We ran r2SCAN on otavite (CdCO3) (R-3c) and found that its r2SCAN high-frequency relative permittivity is 3.13.
We ran r2SCAN on K3Cr4F12 (Im-3m) and found that its heat of formation is -2.94 eV/atom.
When Y2Mo3O12 (R32) is calculated with PBE, the heat of formation is -2.57 eV/atom.
When NaLi2P (Fm-3m) is calculated with r2SCAN, the volumetric mass density is 1.87 g/cm^3, the ΔE vs. competing phases is 26 meV/atom and the cohesive energy per atom is 2.57 eV/atom.
We ran r²SCAN+U on BaPr2NiO5 (Immm) (remark: 4f moments left out) and found that its maximum local magnetic moment is 1.62 μ_B, its magnetization is 0.00 T and its E(lowest non-FM order) − E(FM) is -50 meV per magnetic atom.
When Ta2IrB2 (Cmmm) (without spin polarization) is calculated with PBE, the atomic volume is 12.1 A^3/atom.
We ran r2SCAN on Sc2Hf2B5C (P-3m1) and found that its volumetric mass density is 7.55 g/cm^3, its ΔE vs. competing phases is 26 meV/atom, its cohesive energy per atom is 6.87 eV/atom and its total DOS at the Fermi energy is 0.27 per eV per atom.
We ran r²SCAN+U on MnAl2TiO6 (R3) and found that its total magnetic moment per atom is 0.00 Bohr magnetons per atom.